{"formula": "EuMnCoAs2", "sg": "I-4m2", "case": "(100) surface, 5.9 Å film", "xc": "PBEsol", "mean nearest-neighbour (NN) spacing [angstrom]": 2.436, "slab thickness d between the centres of the outermost atoms [angstrom]": 4.524, "separation of the closest pair of atoms [angstrom]": 2.217}
{"formula": "GeSnSSe", "sg": "R3m", "case": "(11-20) surface, 6.0 Å film", "xc": "r²SCAN", "mean nearest-neighbour (NN) spacing [angstrom]": 2.448, "slab thickness d between the centres of the outermost atoms [angstrom]": 3.883, "separation of the closest pair of atoms [angstrom]": 2.328}